First-principles data

With r²SCAN (CP2K, on a learned potential's structure, mesh ang: 28, transmission mesh ang: 130), we obtain for a Σ9(221) grain boundary in Cu with S at interstitial site 2 a specific resistance of 0.69 fΩ m². Calculations on oxygen adsorbed on Pd(111) strained by +1% with r²SCAN (VASP, free layers: 3, k points: 12, layers: 6) yield a O adsorption energy at 1/4 ML of -1.53 eV and a upright O vibration at 1/4 ML of 459 cm⁻¹.